Computed values

[ωB97M-V/SMD//B3LYP-D4] aqueous cleavage of the Si-B bond of SiH2(OH)-BH3⁻ (a cluster model of boron-doped silicon) by HF with H3O⁺, direct reaction with 1 M pre-associated etchant without forming an adduct, 3 extra explicit solvent waters (remark: this method missed its lab check): Gibbs free energy of the reactant complex relative to the separated reactants at 25 °C = 6.6 kJ mol⁻¹, free energy of TS1 (H transfer) relative to isolated reactants at 25 °C = 65.2 kJ mol⁻¹, G(intermediate) − G(separated reactants) with the bond still intact at 25 °C = -11.4 kJ mol⁻¹, Gibbs energy of the second transition state relative to the separated reactants (Si-F forms, Si-B breaks and 2 H transfers, 25 °C) = -5.2 kJ/mol, relative free energy of the product complex (PC) at 25 °C, with the sum of the isolated reactants set to zero = -102.0 kJ mol⁻¹
[r²SCAN-D4/SMD//B3LYP-D4] the aqueous cleavage of the Ga-As bond of Ga(OH)2(H2O)-AsH2 (a cluster model of GaAs) by HCl, 3 further explicit waters, etchant at 1 mol/L, its parts already together, a path on which the metal first binds the new group (remark: this method missed its lab check; includes the metal's uptake of water; the metal may hold too few waters): Gibbs free energy of the reactant complex relative to the separated reactants at 25 °C = -29.7 kJ mol⁻¹, ΔG‡(TS1) vs. separated reactants (Ga–Cl formation, 25 °C) = -8.5 kJ mol⁻¹, relative free energy ΔG of IM1 at 25 °C (bond still intact, new ligand other than water at the metal centre, separated reactants taken as zero) = -54.5 kJ mol⁻¹, ΔG(separated reactants → TS2) at 25 °C (H transfer) = 13.6 kJ mol⁻¹, ΔG of the second intermediate vs. separated reactants (bond intact, new ligand other than H2O on the metal, 25 °C) = -18.0 kJ mol⁻¹, relative free energy of the product complex (PC) at 25 °C, with the sum of the isolated reactants set to zero = -37.1 kJ mol⁻¹
[LC-ωPBE-D3(BJ)/SMD//B3LYP-D4] aqueous cleavage of the Si-O bond of Si(OH)F2-OH by F⁻ with NH4⁺, associative route in 1 M pre-associated etchant with 3 extra explicit solvent waters (remark: this method missed its lab check): Gibbs free energy of the reactant complex relative to the separated reactants at 25 °C = 1.5 kJ mol⁻¹, ΔG‡(TS1) vs. separated reactants (Si–F formation, 25 °C) = 25.5 kJ mol⁻¹, free energy of intermediate 1 (adduct) at 25 °C with respect to the separated reactants = -8.5 kJ mol⁻¹, Gibbs free energy change from the separated reactants to the second intermediate, an adduct, at 25 °C = 43.7 kJ mol⁻¹, Gibbs energy ΔG at 25 °C of transition state 3 (silicon–oxygen bond cleavage accompanied by hydrogen transfer) referenced to infinitely separated reactants = 45.1 kJ mol⁻¹, relative free energy of the product complex (PC) at 25 °C, with the sum of the isolated reactants set to zero = 18.4 kJ mol⁻¹
[LC-ωPBE-D3(BJ)/SMD//B3LYP-D4] aqueous PAA + HF oxidation of the Ge–Si bond of GeH(SiH3)2–SiH3, a SiGe cluster model, +3 explicit H2O, [preassociated etchant] = 1 M, one-step oxidation (remark: this method missed its lab check): Gibbs free energy of the reactant complex relative to the separated reactants at 25 °C = 23.8 kJ mol⁻¹, Gibbs free energy of activation from the separated reactants, Ge–O and Si–O forming, Ge–Si and O–O breaking, 4 H transferred, T = 25 °C = 132.6 kJ mol⁻¹, relative free energy of the product complex (PC) at 25 °C, with the sum of the isolated reactants set to zero = -394.4 kJ mol⁻¹
[ωB97M-V/C-PCM//B3LYP-D4] Si–Si scission by aqueous N(CH3)4⁺/OH⁻ in SiH2(OH)-SiH3 (Si cluster model), associative route in 1 M pre-associated etchant with 3 extra explicit solvent waters (remark: this method missed its lab check): Gibbs free energy of the reactant complex relative to the separated reactants at 25 °C = -25.4 kJ mol⁻¹, ΔG‡(TS1) vs. separated reactants (Si–O formation, 25 °C) = 24.6 kJ mol⁻¹, free energy of intermediate 1 (adduct) at 25 °C with respect to the separated reactants = 0.5 kJ mol⁻¹, ΔG(separated reactants → TS2) for Si–Si bond cleavage at 25 °C = 3.2 kJ mol⁻¹, ΔG of the second intermediate vs. separated reactants (bond broken, new group bound to the center, 25 °C) = -34.9 kJ mol⁻¹, ΔG(separated reactants → H-transfer TS3) at 25 °C = -30.9 kJ mol⁻¹
[ωB97M-V/C-PCM//B3LYP-D4] cleavage of the Si–C bond in Si(OH)3-CH3, a molecular model of low-k organosilicate glass, by aqueous HF, 1 extra explicit H2O, 1 M etchant, associative mechanism (remark: this method missed its lab check): Gibbs free energy of the reactant complex relative to the separated reactants at 25 °C = 19.2 kJ mol⁻¹, ΔG‡(TS1) vs. separated reactants (Si–F formation, 25 °C) = 198.8 kJ mol⁻¹, free energy of the adduct intermediate relative to the isolated reactants at 25 °C = 179.6 kJ mol⁻¹, G(TS2) − ΣG(isolated reactants) for Si–C bond breaking with H transfer at 25 °C = 177.2 kJ mol⁻¹, relative free energy of the product complex (PC) at 25 °C, with the sum of the isolated reactants set to zero = -92.1 kJ mol⁻¹
[LC-ωPBE-D3(BJ)/SMD//B3LYP-D4] Ge–Si bond cleavage in GeH2F-SiH3 (a cluster model of SiGe) by HF in aqueous solution, adduct-free direct pathway, 1 M etchant, 3 added explicit waters (remark: this method missed its lab check): Gibbs free energy of the reactant complex relative to the separated reactants at 25 °C = 22.3 kJ mol⁻¹, free-energy barrier from the separated reactants at 25 °C for forming Ge–F and breaking Ge–Si with 3 H transfers = 169.3 kJ mol⁻¹, relative free energy of the product complex (PC) at 25 °C, with the sum of the isolated reactants set to zero = 4.0 kJ mol⁻¹
[ωB97M-V/C-PCM//B3LYP-D4] HCl-mediated splitting of the Sc–O bond in the Sc(OH)2(H2O)-OSi(OH)3 cluster model of scandium silicate in aqueous media, 1 M pre-complexed etchant, +3 explicit H2O, new metal-ligand bond forms first (remark: this method missed its lab check; includes the metal's uptake of water; the metal may hold too few waters; forms with a further bridge, which can be much lower, were left out): Gibbs free energy of the reactant complex relative to the separated reactants at 25 °C = -118.7 kJ mol⁻¹, ΔG‡(TS1) vs. separated reactants (Sc–Cl formation, 25 °C) = -85.4 kJ mol⁻¹, relative free energy ΔG of IM1 at 25 °C (bond still intact, new ligand other than water at the metal centre, separated reactants taken as zero) = -117.4 kJ mol⁻¹, ΔG(TS2, 2 H transfers) vs. separated reactants at 25 °C = -78.6 kJ mol⁻¹, ΔG of the second intermediate vs. separated reactants (bond intact, new ligand other than H2O on the metal, 25 °C) = -87.6 kJ mol⁻¹, Gibbs free energy of TS3 (Sc-O bond cleavage) relative to the separated reactants at 25 °C = -57.1 kJ mol⁻¹
[r²SCAN-D4/SMD//B3LYP-D4] Ti–O bond cleavage in Ti(OH)3-OTi(OH)3 (a cluster model of TiO2) by H3PO4 in aqueous solution, microsolvated by 2 extra waters, 1 mol/L etchant, metal binds the entering ligand first (remark: this method missed its lab check; includes the metal's uptake of water; the metal may hold too few waters; forms with a further bridge, which can be much lower, were left out): Gibbs free energy of the reactant complex relative to the separated reactants at 25 °C = -26.9 kJ mol⁻¹, ΔG‡(TS1) vs. separated reactants (Ti–O formation, 25 °C) = -25.1 kJ mol⁻¹, Gibbs free energy of the intermediate (bond intact, new non-water ligand on the metal) relative to the separated reactants at 25 °C = -46.1 kJ mol⁻¹, Gibbs free energy change ΔG on going from the separated reactants to the second TS (Ti–O scission) at 25 °C = 7.0 kJ mol⁻¹, relative free energy of the product complex (PC) at 25 °C, with the sum of the isolated reactants set to zero = -19.2 kJ mol⁻¹
[ωB97M-V/C-PCM//B3LYP-D4] aqueous cleavage of the Si-O bond of Si(OSiH3)2(CH3)-OSiH3 (a cluster model of a low-k organosilicate) by water (helped by acetic acid), 3 additional explicit water molecules, 1 M etchant, associative mechanism (remark: this method missed its lab check): Gibbs free energy of the reactant complex relative to the separated reactants at 25 °C = 34.3 kJ mol⁻¹, free energy of the adduct intermediate relative to the isolated reactants at 25 °C = 79.7 kJ mol⁻¹, ΔG(TS2, Si–O cleavage + 2 H transfers) vs. separated reactants at 25 °C = 97.9 kJ mol⁻¹, relative free energy of the product complex (PC) at 25 °C, with the sum of the isolated reactants set to zero = 39.1 kJ mol⁻¹
[LC-ωPBE-D3(BJ)/SMD//B3LYP-D4] the aqueous cleavage of the Ge-Si bond of Ge(SiH3)(OH)2-SiH3 (a cluster model of SiGe) by HF, no further explicit waters, etchant at 1 mol/L, direct path with no adduct (remark: this method missed its lab check): Gibbs free energy of the reactant complex relative to the separated reactants at 25 °C = -2.6 kJ mol⁻¹, G(TS) − G(separated reactants) at 25 °C for forming Ge-F, breaking Ge-Si and transferring H = 180.0 kJ mol⁻¹, relative free energy of the product complex (PC) at 25 °C, with the sum of the isolated reactants set to zero = -41.2 kJ mol⁻¹
[ωB97M-V/SMD//B3LYP-D4] Si-O hydrolysis aided by F⁻ (aqueous, SiO2 modeled as the cluster SiF3-OSi(OH)3), 3 additional explicit water molecules, 1 M etchant, associative mechanism (remark: this method missed its lab check): Gibbs free energy of the reactant complex relative to the separated reactants at 25 °C = 4.5 kJ mol⁻¹, free energy of intermediate 1 (adduct) at 25 °C with respect to the separated reactants = -27.4 kJ mol⁻¹, Gibbs free energy change ΔG on going from the separated reactants to the second TS (Si–O bond formation) at 25 °C = 3.6 kJ mol⁻¹, Gibbs free energy change from the separated reactants to the second intermediate, an adduct, at 25 °C = -9.6 kJ mol⁻¹, ΔG(separated reactants → H-transfer TS3) at 25 °C = 13.4 kJ mol⁻¹, Int3 adduct free energy vs. free reactants (25 °C) = 12.0 kJ mol⁻¹
[ωB97M-V/C-PCM//B3LYP-D4] neutral Si–N bond hydrolysis in SiF3–NHCH3 (SiCN cluster model) in water, associative route in pure H₂O, 3 explicit waters in addition to the reactants (remark: this method missed its lab check): Gibbs free energy of the reactant complex relative to the separated reactants at 25 °C = 28.1 kJ mol⁻¹, free energy of intermediate 1 (adduct) at 25 °C with respect to the separated reactants = 14.5 kJ mol⁻¹, Gibbs free energy change from the separated reactants to the second intermediate, an adduct, at 25 °C = 27.4 kJ mol⁻¹, Int3 adduct free energy vs. free reactants (25 °C) = -54.0 kJ mol⁻¹, Gibbs free energy change at 25 °C on going from the separated reactants to transition state 4 (breaking of the Si-N bond) = -7.1 kJ mol⁻¹, relative free energy of the product complex (PC) at 25 °C, with the sum of the isolated reactants set to zero = -94.0 kJ mol⁻¹
[DLPNO-CCSD(T)/CBS//B3LYP-D4 plus ωB97M-V/SMD solvation] SiH3-H Si-H oxidation by H2O2 with HF, aqueous, +3 explicit H2O, [preassociated etchant] = 1 M, one-step oxidation (remark: this method missed its lab check): Gibbs free energy of the reactant complex relative to the separated reactants at 25 °C = 25.0 kJ mol⁻¹, ΔG(separated reactants → TS) at 25 °C with Si–O/H–O forming, Si–H/O–O breaking and 4 H transferring = 142.1 kJ mol⁻¹, relative free energy of the product complex (PC) at 25 °C, with the sum of the isolated reactants set to zero = -412.8 kJ mol⁻¹
[ωB97M-V/SMD//B3LYP-D4] the aqueous cleavage of the B-N bond of B(NH2)(OH)-NHB(NH2)2 (a cluster model of boron nitride) by H3PO4, 3 further explicit waters, etchant at 1 mol/L, associative path (remark: this method missed its lab check): Gibbs free energy of the reactant complex relative to the separated reactants at 25 °C = 1.0 kJ mol⁻¹, ΔG‡(TS1) vs. separated reactants (B–O formation + H transfer, 25 °C) = 23.2 kJ mol⁻¹, free energy of intermediate 1 (adduct) at 25 °C with respect to the separated reactants = -25.8 kJ mol⁻¹, ΔG(TS2, 2 H transfers) vs. separated reactants at 25 °C = -0.8 kJ mol⁻¹, Gibbs free energy change from the separated reactants to the second intermediate, an adduct, at 25 °C = -41.5 kJ mol⁻¹, Gibbs free energy of TS3 (B-N bond cleavage) relative to the separated reactants at 25 °C = 7.1 kJ mol⁻¹
[ωB97M-V/SMD//B3LYP-D4] cleavage by aqueous HCl of the Nb–N bond in a NbO(OH)2-NHNbO(OH)2 cluster modeling the oxidized surface of niobium nitride, 1 M pre-complexed etchant, +3 explicit H2O, new metal-ligand bond forms first (remark: this method missed its lab check; includes the metal's uptake of water; the metal may hold too few waters; forms with a further bridge, which can be much lower, were left out): Gibbs free energy of the reactant complex relative to the separated reactants at 25 °C = -93.8 kJ mol⁻¹, Gibbs free energy of the intermediate (bond intact, new non-water ligand on the metal) relative to the separated reactants at 25 °C = -104.6 kJ mol⁻¹, free energy of the second transition state (Nb–N bond breaking and hydrogen transfer) with respect to the isolated reactants at 25 °C = -72.1 kJ mol⁻¹, relative free energy of the product complex (PC) at 25 °C, with the sum of the isolated reactants set to zero = -144.2 kJ mol⁻¹
[ωB97M-V/SMD//B3LYP-D4] Si–O bond cleavage in Si(OSiH3)3-OSiH3 (a cluster model of SiO2) by aqueous F⁻ in the presence of NH4⁺, associative route in 1 M pre-associated etchant with 3 extra explicit solvent waters (remark: this method missed its lab check): Gibbs free energy of the reactant complex relative to the separated reactants at 25 °C = 38.2 kJ mol⁻¹, ΔG‡(TS1) vs. separated reactants (Si–F formation, 25 °C) = 41.1 kJ mol⁻¹, free energy of the adduct intermediate relative to the isolated reactants at 25 °C = 27.1 kJ mol⁻¹, Gibbs free energy change ΔG on going from the separated reactants to the second TS (Si–O scission) at 25 °C = 78.2 kJ mol⁻¹, relative free energy of the product complex (PC) at 25 °C, with the sum of the isolated reactants set to zero = 39.8 kJ mol⁻¹
[ωB97M-V/SMD//B3LYP-D4] the aqueous cleavage of the Si-O bond of Si(OSiH3)(OH)2-OSiH3 (a cluster model of SiO2) by OH⁻, no further explicit waters, etchant at 1 mol/L, associative path (remark: this method missed its lab check; with so few waters the separated reactants lie too high, so the etchant seems too reactive): Gibbs free energy of the reactant complex relative to the separated reactants at 25 °C = -54.6 kJ mol⁻¹, ΔG‡(TS1) vs. separated reactants (Si–O formation + H transfer, 25 °C) = 1.3 kJ mol⁻¹, free energy of the adduct intermediate relative to the isolated reactants at 25 °C = -51.7 kJ mol⁻¹, Gibbs free energy change ΔG on going from the separated reactants to the second TS (Si–O scission) at 25 °C = -24.9 kJ mol⁻¹, relative free energy of the product complex (PC) at 25 °C, with the sum of the isolated reactants set to zero = -47.1 kJ mol⁻¹
[LC-ωPBE-D3(BJ)/SMD//B3LYP-D4] Ge-Ge bond cleavage by HF in the germanium cluster model Ge(GeH3)(OH)2-GeH3 in water, adduct-free direct pathway, 1 M etchant, 2 added explicit waters (remark: this method missed its lab check): Gibbs free energy of the reactant complex relative to the separated reactants at 25 °C = 17.8 kJ mol⁻¹, free energy of the first TS referenced to the isolated reactants, Ge-F forming, Ge-Ge breaking, 2 H transferred, T = 25 °C = 157.1 kJ mol⁻¹, relative Gibbs energy ΔG of the intermediate (bond cleaved, incoming group bound to the central atom, 25 °C, separated reactants as zero) = 143.9 kJ mol⁻¹, relative free energy of the product complex (PC) at 25 °C, with the sum of the isolated reactants set to zero = 1.7 kJ mol⁻¹
[ωB97M-V/C-PCM//B3LYP-D4] aqueous cleavage of the Ge-O bond of Ge(GeH3)3-OH (a cluster model of germanium) by water, associative route in pure H₂O, 3 explicit waters in addition to the reactants (remark: this method missed its lab check): Gibbs free energy of the reactant complex relative to the separated reactants at 25 °C = 16.8 kJ mol⁻¹, free energy of the adduct intermediate relative to the isolated reactants at 25 °C = 113.4 kJ mol⁻¹, relative free energy of the product complex (PC) at 25 °C, with the sum of the isolated reactants set to zero = 18.4 kJ mol⁻¹
[r²SCAN-D4/SMD//B3LYP-D4] Zn–S bond cleavage in Zn(OH)(H2O)2-SH (a cluster model of ZnS) by HBr in aqueous solution, direct reaction with 1 M pre-associated etchant without forming an adduct, 3 extra explicit solvent waters (remark: this method missed its lab check; includes the metal's uptake of water; the metal may hold too few waters): Gibbs free energy of the reactant complex relative to the separated reactants at 25 °C = -57.3 kJ mol⁻¹, relative free energy of the TS (Zn-Br formation and Zn-S cleavage, separated reactants = 0, 25 °C) = -11.7 kJ mol⁻¹, relative free energy of the product complex (PC) at 25 °C, with the sum of the isolated reactants set to zero = -22.0 kJ mol⁻¹
[ωB97M-V/C-PCM//B3LYP-D4] Hf-O bond cleavage in the Hf(OH)3-OY(OH)2(H2O) cluster model of doped or mixed HfO2 by H3PO4 in aqueous solution, microsolvated by 3 extra waters, 1 mol/L etchant, metal binds the entering ligand first (remark: this method missed its lab check; includes the metal's uptake of water; the metal may hold too few waters; forms with a further bridge, which can be much lower, were left out): Gibbs free energy of the reactant complex relative to the separated reactants at 25 °C = -165.7 kJ mol⁻¹, ΔG‡(TS1) vs. separated reactants (Hf–O formation, 25 °C) = -153.2 kJ mol⁻¹, relative free energy ΔG of IM1 at 25 °C (bond still intact, new ligand other than water at the metal centre, separated reactants taken as zero) = -230.3 kJ mol⁻¹, ΔG of the second intermediate vs. separated reactants (bond intact, new ligand other than H2O on the metal, 25 °C) = -182.6 kJ mol⁻¹, Gibbs free energy of TS3 (Hf-O bond cleavage) relative to the separated reactants at 25 °C = -180.1 kJ mol⁻¹, relative free energy of the product complex (PC) at 25 °C, with the sum of the isolated reactants set to zero = -172.8 kJ mol⁻¹
[PBE0-D3(BJ)/SMD//B3LYP-D4] the aqueous cleavage of the Si-C bond of Si(OH)3-C2H5 (a cluster model of a low-k film, as made or after a plasma) by acid hydrolysis with H3O⁺, 3 further explicit waters, etchant at 1 mol/L, dissociative path (remark: this method missed its lab check; probably too high, as the hydronium must stay beside the bond): Gibbs free energy of the reactant complex relative to the separated reactants at 25 °C = 21.0 kJ mol⁻¹, Gibbs energy of the first transition state relative to the separated reactants (Si-C breaks and H transfer, 25 °C) = 161.9 kJ/mol, relative Gibbs free energy of the intermediate at 25 °C (bond broken and not replaced, separated reactants = 0) = 122.8 kJ mol⁻¹, relative free energy of the product complex (PC) at 25 °C, with the sum of the isolated reactants set to zero = -55.6 kJ mol⁻¹
[PBE0-D3(BJ)/SMD//B3LYP-D4] breaking of the Si-N bond of the SiN_x model cluster Si(NHSiH3)2(NH2)-NH2 by the H3PO4/H3O⁺ pair in water, associative route in 1 M pre-associated etchant with 3 extra explicit solvent waters (remark: this method missed its lab check): Gibbs free energy of the reactant complex relative to the separated reactants at 25 °C = -29.2 kJ mol⁻¹, ΔG‡(TS1) vs. separated reactants (Si–O formation, 25 °C) = -15.6 kJ mol⁻¹, free energy of the adduct intermediate relative to the isolated reactants at 25 °C = -87.7 kJ mol⁻¹, Gibbs free energy change ΔG on going from the separated reactants to the second TS (Si–N scission) at 25 °C = -60.3 kJ mol⁻¹, relative free energy of the product complex (PC) at 25 °C, with the sum of the isolated reactants set to zero = -118.1 kJ mol⁻¹
[ωB97M-V/SMD//B3LYP-D4] aq. Br2 oxidation of Zn(OH)(H2O)2-SeH (Zn-Se bond, ZnSe cluster model), with 3 extra water molecules treated explicitly, 1 mol L⁻¹ etchant, oxidation via a multistep mechanism (remark: this method missed its lab check; includes the metal's uptake of water; the metal may hold too few waters): Gibbs free energy of the reactant complex relative to the separated reactants at 25 °C = 6.9 kJ mol⁻¹, ΔG‡(TS1) vs. separated reactants (Se–Br formation, 25 °C) = 11.3 kJ mol⁻¹, ΔG of INT relative to isolated reactants at 25 °C (bond uncleaved, no new non-water ligand on the metal) = -46.8 kJ mol⁻¹, relative free energy of the product complex (PC) at 25 °C, with the sum of the isolated reactants set to zero = -120.0 kJ mol⁻¹
[ωB97M-V/C-PCM//B3LYP-D4] cleavage of the Si–O bond by aqueous HF2⁻ in the Si(OSiH3)(OH)2-OSiH3 cluster model of SiO2, no further explicit waters, etchant at 1 mol/L, associative path (remark: this method missed its lab check; with so few waters the separated reactants lie too high, so the etchant seems too reactive): Gibbs free energy of the reactant complex relative to the separated reactants at 25 °C = -4.7 kJ mol⁻¹, ΔG‡(TS1) vs. separated reactants (Si–F formation, 25 °C) = 29.2 kJ mol⁻¹, free energy of the adduct intermediate relative to the isolated reactants at 25 °C = 16.1 kJ mol⁻¹, free energy of the second transition state (Si–O bond breaking and hydrogen transfer) with respect to the isolated reactants at 25 °C = 33.3 kJ mol⁻¹, relative free energy of the product complex (PC) at 25 °C, with the sum of the isolated reactants set to zero = 4.7 kJ mol⁻¹
[ωB97M-V/C-PCM//B3LYP-D4] peracetic acid oxidation of the Si–C bond of the low-k organosilicate model cluster Si(OSiH3)2(OH)–CH3 in water, with 3 extra water molecules treated explicitly, 1 mol L⁻¹ etchant, oxidation via a multistep mechanism (remark: this method missed its lab check): Gibbs free energy of the reactant complex relative to the separated reactants at 25 °C = 24.1 kJ mol⁻¹, G(TS1) − ΣG(isolated reactants) at 25 °C (Si–O bond formation and 3 H transfers) = 112.0 kJ mol⁻¹, free energy of the adduct intermediate relative to the isolated reactants at 25 °C = 78.2 kJ mol⁻¹, relative free energy of the product complex (PC) at 25 °C, with the sum of the isolated reactants set to zero = -311.7 kJ mol⁻¹
[PBE0-D3(BJ)/SMD//B3LYP-D4] cleavage of the Si–N bond by aqueous H2PO4⁻ in the Si(CH3)2(NH2)-NHSiH3 cluster model of SiCN, 3 additional explicit water molecules, 1 M etchant, associative mechanism (remark: this method missed its lab check): Gibbs free energy of the reactant complex relative to the separated reactants at 25 °C = -0.8 kJ mol⁻¹, ΔG‡(TS1) vs. separated reactants (Si–O formation, 25 °C) = 43.1 kJ mol⁻¹, free energy of intermediate 1 (adduct) at 25 °C with respect to the separated reactants = 0.3 kJ mol⁻¹, ΔG(separated reactants → TS2) at 25 °C (H transfer) = 12.4 kJ mol⁻¹, Gibbs free energy change from the separated reactants to the second intermediate, an adduct, at 25 °C = -3.9 kJ mol⁻¹, Gibbs free energy of TS3 (Si-N bond cleavage) relative to the separated reactants at 25 °C = 2.8 kJ mol⁻¹
[ωB97M-V/SMD//B3LYP-D4] aqueous Si-Ge scission with F⁻ as the etching species (SiH2(GeH3)-GeH3 cluster for SiGe), 2 additional explicit water molecules, 1 M etchant, associative mechanism (remark: this method missed its lab check): Gibbs free energy of the reactant complex relative to the separated reactants at 25 °C = 34.0 kJ mol⁻¹, ΔG‡(TS1) vs. separated reactants (Si–F formation, 25 °C) = 54.5 kJ mol⁻¹, free energy of intermediate 1 (adduct) at 25 °C with respect to the separated reactants = 27.7 kJ mol⁻¹, ΔG of the second intermediate vs. separated reactants (bond broken, new group bound to the center, 25 °C) = 51.0 kJ mol⁻¹, G(Int3) − G(separated reactants) at 25 °C (Int3: bond cleaved, new group on the centre) = 50.5 kJ mol⁻¹, fourth transition-state free energy with respect to infinitely separated reactants (hydrogen transfer, 25 °C) = 63.2 kJ mol⁻¹
[r²SCAN-D4/SMD//B3LYP-D4] HF2⁻-mediated Al–O bond cleavage in the Al(OH)2(H2O)-OSi(OH)3 cluster model of aluminum silicate in aqueous solution, microsolvated by 3 extra waters, 1 mol/L etchant, metal binds the entering ligand first (remark: this method missed its lab check; includes the metal's uptake of water; the metal may hold too few waters; forms with a further bridge, which can be much lower, were left out): Gibbs free energy of the reactant complex relative to the separated reactants at 25 °C = -39.0 kJ mol⁻¹
[ωB97M-V/C-PCM//B3LYP-D4] cleavage of the Si–Ge bond by aqueous NH2O⁻ in the SiH(OH)2-GeH3 cluster model of SiGe, 3 additional explicit water molecules, 1 M etchant, associative mechanism (remark: this method missed its lab check): Gibbs free energy of the reactant complex relative to the separated reactants at 25 °C = -36.4 kJ mol⁻¹, ΔG‡(TS1) vs. separated reactants (Si–O formation, 25 °C) = 4.6 kJ mol⁻¹, free energy of intermediate 1 (adduct) at 25 °C with respect to the separated reactants = -20.7 kJ mol⁻¹, Gibbs free energy change ΔG on going from the separated reactants to the second TS (Si–Ge scission) at 25 °C = -20.5 kJ mol⁻¹, ΔG of the second intermediate vs. separated reactants (bond broken, new group bound to the center, 25 °C) = -62.9 kJ mol⁻¹, ΔG(separated reactants → H-transfer TS3) at 25 °C = -45.9 kJ mol⁻¹
[LC-ωPBE-D3(BJ)/SMD//B3LYP-D4] cleavage by aqueous H3PO4 of the Ti–N bond in a Ti(OH)3-NHTi(OH)3 cluster modeling the oxidized surface of titanium nitride, microsolvated by 3 extra waters, 1 mol/L etchant, metal binds the entering ligand first (remark: this method missed its lab check; includes the metal's uptake of water; the metal may hold too few waters; forms with a further bridge, which can be much lower, were left out): Gibbs free energy of the reactant complex relative to the separated reactants at 25 °C = -54.2 kJ mol⁻¹, ΔG‡(TS1) vs. separated reactants (Ti–O formation, 25 °C) = -36.0 kJ mol⁻¹, Gibbs free energy of the intermediate (bond intact, new non-water ligand on the metal) relative to the separated reactants at 25 °C = -78.9 kJ mol⁻¹, relative free energy of the product complex (PC) at 25 °C, with the sum of the isolated reactants set to zero = -121.8 kJ mol⁻¹